At the rev-vdW-DF2 level, the dissociation of adsorbed AlO into adsorbed Al and O on Mo(111) (remark: this method missed its lab check; the barrier may be too low, as DFT didn't follow the whole path) shows a forward activation barrier from the adsorbed reactant of 0.73 eV.
According to RPBE//rev-vdW-DF2, the reaction cyclo[CH(SiI2)CHCHCHCH]* → cyclo[CH(SiI)CHCHCHCH]* + I* on Si-terminated tetragonal MoSi2(112) (remark: the surface itself rearranges) has a forward activation barrier from the adsorbed reactant of 0.44 eV.
At the optB88-vdW//rev-vdW-DF2 level, the reaction Ru(acac)* → Ru* + acac* on Ru(10-11) (acac: acetylacetonate) (remark: the same calculation in rev-vdW-DF2 missed its lab check; close to its periodic image, so may depend on the cell's size; the barrier may be too low, as DFT didn't follow the whole path) shows a forward activation barrier from the adsorbed reactant of 0.68 eV.
At the optB88-vdW//rev-vdW-DF2 level, breakdown of CCCCC already adsorbed on Si-terminated NbSi2(10-12) into CCCC* and adsorbed C (remark: the same calculation in rev-vdW-DF2 missed its lab check; the surface itself rearranges) shows a forward activation barrier from the adsorbed reactant of 1.33 eV.
At the r2SCAN+rVV10//rev-vdW-DF2 level, *Ta(CH3)I4 → *TaI4 + *CH3 on the Al-terminated (110) facet of Al3Ta (remark: the same calculation in rev-vdW-DF2 missed its lab check) shows a forward activation barrier from the adsorbed reactant of 0.51 eV.
At the RPBE//rev-vdW-DF2 level, *CHCHO → *C2H2 + *O over Rh(211) shows a forward activation barrier from the adsorbed reactant of 1.05 eV.
According to rev-vdW-DF2, *CH2CH → *CH2C + *H over Ir(111) (remark: this method missed its lab check) has a forward activation barrier from the adsorbed reactant of 0.17 eV.
At the rev-vdW-DF2 level, the elementary step CH3NC(CH3)NC* → CH3CNCH3* + CN* on NiAl(110) with mixed Al/Ni termination (remark: this method missed its lab check) shows a forward activation barrier from the adsorbed reactant of 0.74 eV.
At the r2SCAN+rVV10//rev-vdW-DF2 level, the dissociation of adsorbed Ti(NH) into adsorbed Ti and adsorbed NH on the mixed N/Ti-terminated TiN(100) surface (remark: the same calculation in rev-vdW-DF2 missed its lab check) shows a forward activation barrier from the adsorbed reactant of 2.20 eV.
At the optB88-vdW//rev-vdW-DF2 level, the bond-breaking step that turns adsorbed CH3CCHCCH2 into adsorbed CH3CCHCCH plus hydrogen adatom on Co/Si-terminated CoSi(100) (remark: the same calculation in rev-vdW-DF2 missed its lab check) shows a forward activation barrier from the adsorbed reactant of 0.34 eV.
At the optB88-vdW//rev-vdW-DF2 level, the reaction ring-C6* → chain-C6* on Si-terminated tetragonal WSi2(112) (chain-C6: a chain of bare carbon atoms, ring-C6: a ring of bare carbon atoms) (remark: the same calculation in rev-vdW-DF2 missed its lab check; the surface itself rearranges; a pose that displaces a surface atom is lower) shows a forward activation barrier from the adsorbed reactant of 1.15 eV.
According to optB88-vdW//rev-vdW-DF2, SiH2OCH(CH2N(CH3)2)(CH3)* → dmap* + SiH2* on Si-terminated NiSi2(111) (dmap: 1-dimethylamino-2-propoxide) (remark: the same calculation in rev-vdW-DF2 missed its lab check) has a forward activation barrier from the adsorbed reactant of 0.85 eV.
According to RPBE//rev-vdW-DF2, the reaction SiH3SiH2SiH2* → SiH2SiH2* + SiH3* on Ni-terminated δ-Ni2Si(100) (axes b < a < c) (remark: an adsorbate has partly split; an earlier saddle may be higher) has a forward activation barrier from the adsorbed reactant of 0.28 eV.
According to optB88-vdW//rev-vdW-DF2, Ta(HBr)(NH)* dissociation into Ta(NH)* + HBr* on the nitrogen-terminated (10-11) surface of ε-TaN (remark: the same calculation in rev-vdW-DF2 missed its lab check) has a forward activation barrier from the adsorbed reactant of 0.12 eV.
According to rev-vdW-DF2, *AlH2I → *AlHI + *H over Cu(111) (remark: this method missed its lab check) has a forward activation barrier from the adsorbed reactant of 0.09 eV and a saddle-point energy with respect to the gaseous reactant of -1.88 eV.
According to optB88-vdW//rev-vdW-DF2, the bond-breaking step that turns adsorbed Al(CH2CHCH2)Cl2 into adsorbed Al(CH2CHCH2)Cl plus chlorine adatom on Al/Co-terminated CoAl(110) (remark: the same calculation in rev-vdW-DF2 missed its lab check) has a forward activation barrier from the adsorbed reactant of 0.16 eV and a saddle-point energy with respect to the gaseous reactant of -2.68 eV.
At the r2SCAN+rVV10//rev-vdW-DF2 level, the dissociation of SiBrCl* into SiCl* and Br* on the Si-terminated TiSi(210) surface (lattice parameters b < c < a) (remark: the same calculation in rev-vdW-DF2 missed its lab check) shows a forward activation barrier from the adsorbed reactant of 0.19 eV.
According to r2SCAN+rVV10//rev-vdW-DF2, RuH(PF3)2* → Ru(PF3)2* + H* on the Al-terminated RuAl(100) surface (remark: the same calculation in rev-vdW-DF2 missed its lab check) has a forward activation barrier from the adsorbed reactant of 0.86 eV.
According to r2SCAN+rVV10//rev-vdW-DF2, the reaction cyclo[CH(SiCl2)CHCHCHCH]* → cyclo[CH(SiCl)CHCHCHCH]* + Cl* on Ni/Si-terminated NiSi(111) (remark: the same calculation in rev-vdW-DF2 missed its lab check) has a forward activation barrier from the adsorbed reactant of 0.30 eV.
At the rev-vdW-DF2 level, Al–F scission (Al(N(CH3)2)F2* → Al(N(CH3)2)F* + F*) on the Al termination of γ-TiAl(110) (remark: this method missed its lab check) shows a forward activation barrier from the adsorbed reactant of 0.66 eV and a saddle-point energy with respect to the gaseous reactant of -1.86 eV.
At the rev-vdW-DF2 level, *CHNHCHC → *CCHNHC + *H over Ni(111) (remark: this method missed its lab check) shows a forward activation barrier from the adsorbed reactant of 0.45 eV.
According to r2SCAN+rVV10//rev-vdW-DF2, the reaction AlCl3* → AlCl2* + Cl* on Al/Rh-terminated RhAl(110) (remark: the same calculation in rev-vdW-DF2 missed its lab check; it probably has a faster way to split; the top lies below the separated reactants or products) has a forward activation barrier from the adsorbed reactant of -0.07 eV and a saddle-point energy with respect to the gaseous reactant of -2.21 eV.
At the optB88-vdW//rev-vdW-DF2 level, the bond scission step SiClOC(CH3)(CHC(CH3)(O))* → SiOC(CH3)(CHC(CH3)(O))* + Cl* on the Ru/Si termination of CsCl-type RuSi(110) (remark: the same calculation in rev-vdW-DF2 missed its lab check) shows a forward activation barrier from the adsorbed reactant of 0.96 eV.
At the optB88-vdW//rev-vdW-DF2 level, the reaction SiH2Br* → SiH2* + Br* on Si-terminated C54-TiSi2(111) (remark: the same calculation in rev-vdW-DF2 missed its lab check) shows a forward activation barrier from the adsorbed reactant of 0.09 eV.